DFT results

1. In at an Pd site in a-Pd80Si20, mean over sites: RPBE on r2SCAN geometries (remark: not checked against measurements; a learned potential made the glass) substitutional energy with respect to bulk indium and bulk palladium -0.05 eV
2. *PH2 → *PH + *H over Rh(100): rev-vdW-DF2 (remark: this method missed its lab check; the saddle is mainly another motion than the bond's breaking) energy barrier for the surface reaction from the adsorbed initial state 0.03 eV
3. •Si≡C3 defect near the SiO2/4H-SiC(1-100) interface, 0.2 Å into the 4H-SiC from interface 1, total charge 0, reaction: Si• + HF → Si-F + H: LC-ωPBE + transition-state theory with a kT/h prefactor (remark: one path at one site in one model; the released atom ends up bonded, not free; a higher saddle may be missing; not checked against measurements) decadic logarithm of the forward rate constant in 1/s, corrected for zero-point energy, at 125 °C -0.6, decadic logarithm of the forward rate constant in 1/s, corrected for zero-point energy, at 400 °C 5.2
4. SiH3N(CH3)2 adsorbed on Ni-precovered (15.6 nm⁻²) Si-terminated NiSi2(111), 1.15 nm² cell: rev-vdW-DF2 closest N(ads)–Ni(surf) contact 2.06 angstrom, closest Si(ads)–Ni(surf) contact 2.34 angstrom, shortest bond from adsorbate Si to surface Si 2.79 angstrom, closest H(ads)–Ni(surf) contact 1.53 angstrom, intra-adsorbate C–N bond length 1.49 angstrom, intra-adsorbate N–Si bond length 1.85 angstrom